Simulation summary

Q: What does a collision-limit estimate on r²SCAN-D4//PBE0-D3(BJ) with Lindemann falloff give for the gas-phase reaction PtCl2 → PtCl + Cl (remark: not checked against measurements; spin-orbit coupling is treated only roughly; the program warned about an electronic state)?
A: The log10 of the upper-bound rate coefficient in s⁻¹ (300 °C, 100 Pa N2 buffer gas) is -23.2.